Compound, System, Method, Remark, ¹¹⁵In nuclear quadrupole coupling constant (C_Q) [MHz]
melt-quenched amorphous InGaZnO4 (quench rate 270 K/ps), "In atom (bonded to 6 O; 3.03 Å from the defect) at an O vacancy holding two H (charge 0; as two H on metals; the missing O was bonded to 1 In, 1 Ga and 2 Zn; nearest metals Ga at 1.8 Å, Zn at 2.0 Å, In at 2.2 Å, Zn at 2.3 Å and In at 3.6 Å)", LAK on r2SCAN geometries, "such values missed their lab check, which had only other elements; a learned potential made the glass", 163